Formula, Method, Result
Fm-3m Na2Te(111)/Cmce P(010) interface, r2SCAN+rVV10, work of separation 0.395 J m-2; minimum atom–atom distance between film and substrate 2.98 Å; dipole potential step across the interface -0.777 eV
I4/m Ta4N5(001)/Fm-3m NaF(100) interface, r2SCAN+rVV10, minimum atom–atom distance between film and substrate 2.21 Å; dipole potential step across the interface 2.25 eV
R-3m PtCoO2(0001) on P63/mcm Hf5Al3N(0001), r2SCAN+rVV10, work of separation 6.58 J m-2; minimum atom–atom distance between film and substrate 2.34 Å; CPD 1.20 eV
Fm-3m LiF(100) on I41/a BaMoO4(001), r2SCAN+rVV10 with HSE06 band edges, VBM of the film relative to the substrate -1.47 eV; CBM of the film relative to the substrate 4.85 eV